Simulation summary

NaGaSSe (space group P3m1)
functional: TPSS
electronic DOS in a window of about ±0.2 eV centered on the Fermi energy: 0.580 states/eV per atom